Simulation summary

## BaIr in P6$_3$/mmc
r²SCAN+rVV10 results
wavelength at the reflectance minimum: 580 nm
minimum reflectance of the dip: 36 %

## HfAg$_2$Zn$_9$ in R$\bar{3}$m
r²SCAN results
wavelength at the reflectance minimum: 520 nm
minimum reflectance of the dip: 56 %